DFT results

According to r2SCAN+rVV10, Nb14S5 (space group Pnma, #62) has a modulus of rigidity of 91 GPa and a Young's modulus of 237 GPa.
According to r²SCAN, CrHfB4 (space group Pbam, #55) has a modulus of rigidity of 219 GPa and a Young's modulus of 512 GPa.
According to r²SCAN, IrSrTeO6 (space group P312, #149) has a modulus of rigidity of 46 GPa and a Young's modulus of 121 GPa.
At the r²SCAN level, Cu2LiSi (space group Fm-3m, #225) shows a modulus of rigidity of 64 GPa and a Young's modulus of 162 GPa.
According to r²SCAN, Ga2Fe3Mn3 (space group P-4m2, #115) has a modulus of rigidity of 42 GPa and a Young's modulus of 113 GPa.
According to r2SCAN+rVV10, tin selenohypodiphosphate (space group P2_1/c, #14) has a modulus of rigidity of 15 GPa and a Young's modulus of 37 GPa.
According to r2SCAN+rVV10, BiSb3Te3 (space group R-3m, #166) has a modulus of rigidity of 22 GPa and a Young's modulus of 54 GPa.
According to r²SCAN, NiHg4Ag8Ge3O16 (space group P1, #1) has a modulus of rigidity of 18 GPa and a Young's modulus of 49 GPa.
According to r²SCAN, LaMgAg (space group P-62m) has a modulus of rigidity of 14 GPa and a Young's modulus of 38 GPa.
According to r²SCAN, iridium monosilicide (space group P2_13, #198) has a modulus of rigidity of 95 GPa and a Young's modulus of 255 GPa.
At the r²SCAN level, AlHf2B (space group P6_3/mmc, #194) shows a modulus of rigidity of 75 GPa and a Young's modulus of 185 GPa.
At the r²SCAN level, SnPd5Si (space group P4/mmm, #123) shows a modulus of rigidity of 66 GPa and a Young's modulus of 176 GPa.